DFT results

Si substituting for Al at the coincidence interface of Al-terminated θ-CuAl2(001) with two sheets of graphene, one solute atom per 1.08 nm², matched at 3:20 surface cells, rotated by 15°, graphene strained by 3.5% and -0.4% by rev-vdW-DF2 (remark: the same calculation in r2SCAN missed its lab check; an idealized interface, with no sites tried inside the graphene) -> change in ideal work of separation per segregant atom, Rice-Wang thermodynamic model, segregant on the CuAl2 fracture surface (negative if embrittling) 0.00 eV
Al at the coincidence interface of Ir(111) with N-terminated TiN(111), one solute atom per 1.02 nm², matched at 16:13 surface cells, rotated by 13.9°, TiN strained by 0.8% and 0.8% by GGA-PBEsol (remark: the same calculation in r2SCAN missed its lab check; an idealized interface, with no sites tried inside the TiN) -> Rice-Wang change in work of separation per solute atom, solute on the Ir fracture surface (negative if embrittling) 0.04 eV
Cl impurity at the Σ9 (114)[1-10] symmetric tilt grain boundary in face-centered cubic Rh, one solute atom per 1.23 nm² by RPBE (remark: only its sign in r2SCAN was checked against measurements; the fracture surfaces are metastable) -> Rice-Wang ΔW_sep per solute, no solute migration to a better surface site after cleavage (< 0 embrittling) -3.12 eV
tungsten at the (20-21)[1-210] symmetric tilt grain boundary in hcp ruthenium, one solute atom per 0.72 nm² by GGA-PBEsol (remark: only its sign in r2SCAN was checked against measurements) -> solute-induced change in the work of separation per solute atom in the Rice-Wang model, lowest-energy site on either fracture surface (negative = embrittling) -0.15 eV
carbon at the coincidence-lattice interface of copper (111) with the (0001) face of β-phase Si3N4, one solute atom per 0.50 nm², matched at 9:1 surface cells, rotated by 0°, Si3N4 strained by -0.3% and -0.3% by GGA-PBEsol (remark: the same calculation in r2SCAN missed its lab check; an idealized interface, with no sites tried inside the Si3N4; the conductor would break within itself first; the fracture surfaces are metastable) -> Rice-Wang change in work of separation per solute atom, solute on the Cu fracture surface (negative if embrittling) 0.39 eV
B at the Σ9 (221)[1-10] symmetric tilt grain boundary in fcc Cu, one solute atom per 0.77 nm² by r²SCAN (remark: only its sign was checked against measurements) -> solute-induced change in the work of separation per solute atom in the Rice-Wang model, lowest-energy site on either fracture surface (negative = embrittling) 0.69 eV, ΔW_sep (solute at its lowest-energy fracture-surface site) 0.14 J/m2
Hf at the Cu/TiN coincidence phase boundary with (111) planes facing each other and N-terminated TiN, one solute atom per 0.66 nm², matched at 4:3 surface cells, rotated by 30°, TiN strained by -2.4% and -2.4% by r²SCAN (remark: this method missed its lab check; an idealized interface, with no sites tried inside the TiN; the two sides sheared, so it depends on the coverage) -> Rice-Wang change in work of separation per solute atom, solute on the Cu fracture surface (negative if embrittling) 2.56 eV, Δ(2γ_int), solute on the Cu fracture surface 0.62 J/m2
C on the Si site at the coincidence interface between B20 CoSi(001) and N-terminated TiN(111), one solute atom per 1.15 nm², matched at 6:15 surface cells, rotated by 0°, TiN strained by 1.5% and -2.4% by RPBE (remark: the same calculation in r2SCAN missed its lab check; an idealized interface, with no sites tried inside the TiN; the host has moments that may be an artifact; the interface was relaxed in a higher electronic state) -> change in ideal work of separation per segregant atom, Rice-Wang thermodynamic model, segregant on the CoSi fracture surface (negative if embrittling) 0.43 eV
C1 (CaF2-type) NiSi2 with As substituted on Si sites at the Σ11 (113)[1-10] symmetric tilt grain boundary, one solute atom per 0.72 nm² by GGA-PBEsol (remark: not checked against measurements) -> solute-induced change in the work of separation per solute atom in the Rice-Wang model, lowest-energy site on either fracture surface (negative = embrittling) -0.88 eV
Mo (bcc) sigma-5 (310)[001] symmetric tilt boundary containing Al, one solute atom per 0.78 nm² by r²SCAN (remark: only its sign was checked against measurements) -> solute-induced change in the work of separation per solute atom in the Rice-Wang model, lowest-energy site on either fracture surface (negative = embrittling) -1.09 eV, ΔW_sep (solute at its lowest-energy fracture-surface site) -0.22 J/m2
Ru substituting for Si at the (110) twin boundary in MnP-type NiSi, one solute atom per 0.68 nm² by r²SCAN (remark: not checked against measurements; a lower, rearranged form isn't counted; the fracture surfaces are metastable) -> solute-induced change in the work of separation per solute atom in the Rice-Wang model, lowest-energy site on either fracture surface (negative = embrittling) -0.81 eV, ΔW_sep (solute at its lowest-energy fracture-surface site) -0.19 J/m2, ΔE_seg,surf vs substitutional site in bulk NiSi, most stable site on either fracture surface, negative if bound -2.01 eV
S occupying Al sites at the coincidence-lattice interface of Al3Sc(111) against N-terminated TiN(111), one solute atom per 0.87 nm², matched at 1:4 surface cells, rotated by 0°, TiN strained by -3.4% and -3.4% by RPBE (remark: the same calculation in r2SCAN missed its lab check; an idealized interface, with no sites tried inside the TiN; the conductor would break within itself first) -> change in ideal work of separation per segregant atom, Rice-Wang thermodynamic model, segregant on the Al3Sc fracture surface (negative if embrittling) -1.26 eV
B at the Ir(111)/α-quartz SiO2(0001) coincidence interface with O-terminated SiO2, one solute atom per 0.83 nm², matched at 13:4 surface cells, rotated by 13.9°, SiO2 strained by -0.4% and -0.4% by r²SCAN (remark: this method missed its lab check; an idealized interface, with no sites tried inside the SiO2; the partner has distorted; a lower, rearranged form isn't counted; the fracture surfaces are metastable; the bare oxygen-rich face may have a lower form) -> Rice-Wang change in work of separation per solute atom, solute on the Ir fracture surface (negative if embrittling) 1.97 eV, Δ(2γ_int), solute on the Ir fracture surface 0.38 J/m2
Cu substituting for Co at the coincidence interface of Si-terminated CoSi2(111) with Ta-terminated WC-type TaN(0001), one solute atom per 0.86 nm², matched at 7:12 surface cells, rotated by 10.9°, TaN strained by -2.2% and -2.2% by GGA-PBEsol (remark: the same calculation in r2SCAN missed its lab check; an idealized interface, with no sites tried inside the TaN; the conductor would break within itself first) -> change in ideal work of separation per segregant atom, Rice-Wang thermodynamic model, segregant on the CoSi2 fracture surface (negative if embrittling) -0.59 eV
interfacial C in the Rh(111)/Ta-TaN(0001) coincidence interface (Ta-terminated TaN, WC structure type), one solute atom per 1.00 nm², matched at 16:13 surface cells, rotated by 13.9°, TaN strained by 1.5% and 1.5% by RPBE (remark: the same calculation in r2SCAN missed its lab check; an idealized interface, with no sites tried inside the TaN; the conductor would break within itself first) -> Rice-Wang change in work of separation per solute atom, solute on the Rh fracture surface (negative if embrittling) 0.02 eV
Bi impurity at the Σ5 (210)[001] symmetric tilt grain boundary in face-centered cubic Al, one solute atom per 0.89 nm² by RPBE (remark: only its sign in r2SCAN was checked against measurements) -> Rice-Wang ΔW_sep per solute, no solute migration to a better surface site after cleavage (< 0 embrittling) -1.06 eV
S_Al substitutional defect at the Al3Sc(111)/Ti(0001) coincidence-lattice interface, one solute atom per 0.87 nm², matched at 1:4 surface cells, rotated by 0°, Ti strained by -1.6% and -1.6% by GGA-PBEsol (remark: the same calculation in r2SCAN missed its lab check; an idealized interface, with no sites tried inside the Ti; the conductor would break within itself first) -> change in ideal work of separation per segregant atom, Rice-Wang thermodynamic model, segregant on the Al3Sc fracture surface (negative if embrittling) -0.34 eV
Cl substituting for Co at the Σ9 (221)[1-10] symmetric tilt grain boundary in fluorite CoSi2, one solute atom per 1.27 nm² by r²SCAN (remark: not checked against measurements) -> solute-induced change in the work of separation per solute atom in the Rice-Wang model, lowest-energy site on either fracture surface (negative = embrittling) -4.33 eV, ΔW_sep (solute at its lowest-energy fracture-surface site) -0.55 J/m2, ΔE_seg,surf vs substitutional site in bulk CoSi2, most stable site on either fracture surface, negative if bound -4.47 eV
Ni at the coincidence interface of Mo(110) with Ti-terminated TiN(111), one solute atom per 0.98 nm², matched at 14:13 surface cells, rotated by 0.8°, TiN strained by 0.2% and -2.7% by GGA-PBEsol (remark: the same calculation in r2SCAN missed its lab check; an idealized interface, with no sites tried inside the TiN) -> change in ideal work of separation per segregant atom, Rice-Wang thermodynamic model, segregant on the TiN fracture surface (negative if embrittling) -0.08 eV
interfacial Mn in the Cu(111)/N-TaN(0001) coincidence interface (N-terminated TaN, WC structure type), one solute atom per 0.66 nm², matched at 4:3 surface cells, rotated by 30°, TaN strained by -0.6% and -0.6% by r²SCAN (remark: this method missed its lab check; an idealized interface, with no sites tried inside the TaN; the fracture surfaces are metastable) -> Rice-Wang change in work of separation per solute atom, solute on the Cu fracture surface (negative if embrittling) 0.78 eV, Δ(2γ_int), solute on the Cu fracture surface 0.19 J/m2
Co-doped Σ11 (113)[1-10] symmetric tilt grain boundary in fcc Ir, one solute atom per 0.86 nm² by r²SCAN (remark: only its sign was checked against measurements; may not be fully relaxed) -> Rice-Wang ΔW_sep per solute, no solute migration to a better surface site after cleavage (< 0 embrittling) -0.16 eV, ΔW_sep (solute at its as-cleaved surface site) -0.03 J/m2
O at the coincidence interface of Ru(0001) with N-terminated WC-type TaN(0001), one solute atom per 1.01 nm², matched at 16:13 surface cells, rotated by 13.9°, TaN strained by 2.2% and 2.2% by RPBE (remark: the same calculation in r2SCAN missed its lab check; an idealized interface, with no sites tried inside the TaN; the fracture surfaces are metastable) -> Rice-Wang change in work of separation per solute atom, solute on the Ru fracture surface (negative if embrittling) -2.06 eV
interstitial B at the (131) twin boundary in C54 TiSi2, one solute atom per 0.73 nm², with a the shortest axis and c the longest by GGA-PBEsol (remark: not checked against measurements) -> Rice-Wang ΔW_sep per solute, no solute migration to a better surface site after cleavage (< 0 embrittling) 0.61 eV
B substituting for Si at the coincidence interface of Si-terminated NiSi2(111) with Ti-terminated TiN(111), one solute atom per 0.88 nm², matched at 7:12 surface cells, rotated by 10.9°, TiN strained by -2.8% and -2.8% by GGA-PBEsol (remark: the same calculation in r2SCAN missed its lab check; an idealized interface, with no sites tried inside the TiN; the conductor would break within itself first) -> change in ideal work of separation per segregant atom, Rice-Wang thermodynamic model, segregant on the NiSi2 fracture surface (negative if embrittling) 0.54 eV